Calculations on Ba3Co3O8 (P21/m) with r2SCAN+U yield a largest atomic moment of 2.88 μB, a magnetisation of 0.00 T and a lead of parallel spins over the best other order of -175 meV per magnetic atom. With r²SCAN, we obtain for KBi2FeO6 (P21) a largest atomic moment of 3.68 μB, a magnetisation of 0.00 T and a lead of parallel spins over the best other order of -120 meV per magnetic atom. With r²SCAN, we obtain for Mn2(CN2)S (P-6m2) a largest atomic moment of 4.13 μB, a magnetisation of 0.00 T and a lead of parallel spins over the best other order of -165 meV per magnetic atom. With r²SCAN, we obtain for Co4NiGa (P-6) a largest atomic moment of 1.89 μB, a magnetisation of 1.29 T, a size of the spin polarisation at Fermi level of 71 % and a lead of parallel spins over the best other order of 71 meV per magnetic atom. With r2SCAN+U, we obtain for V2SiO4 (Pnma) (remark: the magnetic order is undecided) a largest atomic moment of 2.27 μB, a magnetisation of 0.00 T and a lead of parallel spins over the best other order of -67 meV per magnetic atom. With r2SCAN+U+rVV10, we obtain for NiRe2O8 (C2/m) a largest atomic moment of 1.72 μB, a magnetisation of 0.15 T and a lead of parallel spins over the best other order of 2 meV per magnetic atom. With r2SCAN+U, we obtain for NiTeO4 (I41md) a largest atomic moment of 1.68 μB and a magnetisation of 0.00 T. Calculations on RbCrF3 (Cmcm) with r2SCAN+U yield a largest atomic moment of 3.11 μB, a magnetisation of 0.00 T and a lead of parallel spins over the best other order of -63.8 meV per magnetic atom. With r²SCAN, we obtain for FeNiSi2 (R3) a largest atomic moment of 0.40 μB, a magnetisation of 0.00 T, a size of the spin polarisation at Fermi level of 0.0 % and a lead of parallel spins over the best other order of -1 meV per magnetic atom. Calculations on Cs3NiO4 (P21/m) with r2SCAN+rVV10 yield a largest atomic moment of 2.10 μB, a magnetisation of 0.00 T and a lead of parallel spins over the best other order of -6.5 meV per magnetic atom. With PBE, we obtain for Li2AlCrS4 (R-3m) a largest atomic moment of 2.56 μB, a magnetisation of 0.00 T and a lead of parallel spins over the best other order of -35.5 meV per magnetic atom. With r²SCAN, we obtain for NaPbCu2F7 (Cc) a largest atomic moment of 0.76 μB, a magnetisation of 0.00 T and a lead of parallel spins over the best other order of -12 meV per magnetic atom. With r²SCAN, we obtain for Ba4ZnTiOs2O12 (P4/mmm) a largest atomic moment of 1.16 μB, a magnetisation of 0.00 T, a size of the spin polarisation at Fermi level of 100 % and a lead of parallel spins over the best other order of -67 meV per magnetic atom. Calculations on Li2Mn3Fe2O10 (Cm) with r2SCAN+U yield a largest atomic moment of 3.81 μB, a magnetisation of 0.21 T and a lead of parallel spins over the best other order of -106 meV per magnetic atom. Calculations on Sm2FeSbO7 (Imma) with r2SCAN+U (remark: 4f moments left out) yield a largest atomic moment of 4.03 μB, a magnetisation of 0.00 T and a lead of parallel spins over the best other order of -60 meV per magnetic atom. Calculations on Cu4Co5O9 (Cm) with r2SCAN+U (remark: the magnetic order is undecided) yield a largest atomic moment of 0.84 μB, a magnetisation of 0.07 T and a lead of parallel spins over the best other order of 0.0 meV per magnetic atom.